| Crystal | Space group | Case | Method | Remark | Defect formation energy [eV] |
|---|---|---|---|---|---|
| H-phase AlTi2N | - | neutral interstitial C atom, relative to the pure elements, supercell of 32 atoms | MACE-MPA-0 (machine-learned potential) | - | 0.82 |
| GeSi2N4 | I-42d | neutral Ge on the Si site, relative to the pure elements, supercell of 28 atoms | PBE+D3(BJ) | doubtful: it includes the strain energy of another functional's geometry | 2.36 |
| Na2H | P-3m1 | neutral H self-interstitial, 27-site supercell, μ_H at the H-rich limit | PET-OMAD-S (machine-learned potential) | - | -0.04 |
| Si5C | P-6m2 | neutral Si vacancy (site 4 of 5), 36-site supercell, μ_Si at the Si-rich limit | PET-OMat-S (machine-learned potential) | - | 1.85 |
| TaYO4 | I-4m2 | neutral O vacancy (next to 1 Ta and 2 Y), relative to the pure elements, supercell of 30 atoms | r²SCAN | - | 6.80 |
| NbAsP | C2/m | neutral As-on-Nb antisite, 36-atom cell, from the pure elements | r²SCAN | doubtful: it includes the strain energy of another functional's geometry | 4.44 |
| CrMo3N4 | P-6m2 | neutral Mo vacancy (site 1 of 2), relative to the pure elements, supercell of 32 atoms | GGA-PBE | doubtful: it includes the strain energy of another functional's geometry | 0.89 |
| GeSi5N8 | Pm | neutral N vacancy (site 3 of 8), relative to the pure elements, supercell of 42 atoms | SevenNet-0 (machine-learned potential) | - | 5.46 |
| SnSiGe2 | P1 | neutral Sn vacancy (site 2 of 3), 24-atom cell, from the pure elements | GGA-PBE | doubtful: the cell, or its vacuum, may be too small for this result | 1.92 |
| In6Se5S | P1 | neutral interstitial Li atom, relative to the pure elements, supercell of 36 atoms | PBEsol+D3 | doubtful: it includes the strain energy of another functional's geometry | -0.81 |
| Zn2Cd3MgS6 | P3m1 | neutral S vacancy (site 1 of 6), relative to the pure elements, supercell of 36 atoms | GGA-PBE | - | 2.93 |
| hcp Cu | P63/mmc | neutral N interstitial, 36-atom cell, from the pure elements | r²SCAN | doubtful | 1.60 |
| α-MoGe2 | - | neutral Ge vacancy (10-fold site), 24-site supercell, μ_Mo at the Mo-rich limit | MACE-MPA-0 (machine-learned potential) | - | 1.79 |
| 6R-CaSi2 | R-3m | neutral Si interstitial, 24-atom cell, Si-rich | GGA-PBE | - | 2.13 |
| Mo2W2Se5Te3 | Cm | neutral Te on the Se site (site 1 of 5), relative to the pure elements, supercell of 24 atoms | SevenNet-l3i5 (machine-learned potential) | doubtful: it includes the strain energy of another functional's geometry | 0.82 |
| cubic In2ZnS4 | - | neutral interstitial Li atom, relative to the pure elements, supercell of 28 atoms | RPBE | doubtful: it includes the strain energy of another functional's geometry | -0.31 |
| PbSb2O3S3 | Cm | neutral Pb on the Sb site, relative to the pure elements, supercell of 27 atoms | GGA-PBEsol | - | 2.11 |
| Ta2WMoS8 | Pmm2 | neutral Ta vacancy (site 2 of 2), 24-atom cell, from the pure elements | MACE-MPA-0 (machine-learned potential) | doubtful: it includes the strain energy of another functional's geometry | 5.94 |
| willemite-II Si3N4 | I-43d | neutral Si vacancy, 28-atom cell, N-rich | GGA-PBE | - | 7.81 |
| GeBi2Te4 | - | neutral Bi on the Te site (6-fold site) in a sheet, +1% in-plane biaxial strain, 28-atom supercell, referenced to the pure elements | PW91 | doubtful: it includes the strain energy of another functional's geometry | 1.40 |
| In2ZnSe4 | I-4 | neutral In on the Zn site, relative to the pure elements, supercell of 35 atoms | DFT-LDA | doubtful: it includes the strain energy of another functional's geometry | 0.84 |
| Al2InP3 | I-4m2 | neutral In self-interstitial, relative to the pure elements, supercell of 30 atoms | GGA-PBE | doubtful: it includes the strain energy of another functional's geometry | 5.01 |
| Ni2Pt | Immm | neutral Pt vacancy, 27-site supercell, μ_Pt at the Pt-rich limit | r²SCAN+rVV10 | doubtful: it includes the strain energy of another functional's geometry | 1.82 |
| B4PN3 | P-43m | neutral P vacancy, relative to the pure elements, supercell of 64 atoms | MACE-MPA-0+D3(BJ) (machine-learned potential) | - | 0.68 |
| Pt8Ge3Si5 | Cm | neutral Ge on the Pt site (site 5 of 6), relative to the pure elements, supercell of 32 atoms | SCAN | doubtful: it includes the strain energy of another functional's geometry | 3.23 |
| Sn2SSe3 | P-1 | neutral Se vacancy (site 3 of 3), relative to the pure elements, supercell of 24 atoms | PBE+D3(BJ) | - | 1.38 |
| InAlO3 | C2/m | neutral Al-on-In antisite, 30-atom cell, from the pure elements | GGA-PBE | doubtful: it includes the strain energy of another functional's geometry | -3.30 |
| AlIn5N6 | P3m1 | neutral N vacancy (site 6 of 6), relative to the pure elements, supercell of 36 atoms | GGA-PBEsol | doubtful | 2.19 |
| CuPdLa2Sb4 | P-4m2 | neutral La on the Pd site, relative to the pure elements, supercell of 32 atoms | PET-OMAD-S (machine-learned potential) | - | 0.85 |
| Bi2PbTe4 | R3m | neutral interstitial Cu atom, relative to the pure elements, supercell of 28 atoms | DFT-LDA | doubtful: it includes the strain energy of another functional's geometry | 0.87 |
| HgCdS2 | P-4m2 | neutral Hg vacancy, relative to the pure elements, supercell of 32 atoms | GGA-PBEsol | - | 2.73 |
| AlCo | P213 | neutral Al on the Co site, 32-site supercell, μ_Co at the Co-rich limit | r²SCAN | doubtful: it includes the strain energy of another functional's geometry | 0.06 |